With DFT-r2SCAN, we obtain for Cu3SbTe4 [I-42m] an incompressibility of 54 GPa.
With r²SCAN+U, we obtain for Li3Cr3TiO8 [R-3m] an incompressibility of 117 GPa.
With DFT-r2SCAN, we obtain for PrNiZn [P-62m] an incompressibility of 81 GPa.
With DFT-r2SCAN, we obtain for Y2Co2Ge2C [C2/m] an incompressibility of 117 GPa.
Calculations on Zr6CN [P-31c] with DFT-r2SCAN yield an incompressibility of 133 GPa.
Calculations on Mg2MnWO6 [P-1] with r²SCAN+U yield an incompressibility of 140 GPa.
With r²SCAN+U, we obtain for Rb2VO3 [Cmcm] an incompressibility of 58 GPa.
With r²SCAN+rVV10, we obtain for BaSi2O2N2 [Pbcn] an incompressibility of 110 GPa.
With r²SCAN+rVV10, we obtain for GdAg3Te3 [R-3] an incompressibility of 43 GPa.
Calculations on cryolite-type sodium hexafluorochromate(III) with r²SCAN+U yield an incompressibility of 54 GPa.
With DFT-r2SCAN, we obtain for Sr24Ca7RhO32 [Pm] an incompressibility of 94 GPa.
With DFT-r2SCAN, we obtain for Li5ScO4 [P2/m] an incompressibility of 109 GPa.
With DFT-r2SCAN, we obtain for PbSn3O5 [P21] an incompressibility of 42 GPa.
With DFT-r2SCAN, we obtain for AgPN2 [I-42d] an incompressibility of 198 GPa.
With DFT-r2SCAN, we obtain for BaPd4B [Pnma] an incompressibility of 105 GPa.
With DFT-r2SCAN, we obtain for IrVO5 [C2/c] an incompressibility of 66 GPa.